Computed values

calcium in No. 213 was studied in r2SCAN, where its energy of formation equals 0.0 eV per atom.

SrAlSnH in P4/nmm was studied in r2SCAN, where its energy of formation equals -0.5 eV per atom.